Simulation summary

Within band alignment (HSE06, as a correction to r²SCAN+rVV10), the (10-10) surface of CaSnF6 (space group P-31c) is found to have a limiting barrier from silicon by HSE06 of 1.15 eV, a barrier for holes from silicon by HSE06 at the most stable face of 5.79 eV and a barrier for electrons from silicon by HSE06 at the most stable face of 1.15 eV.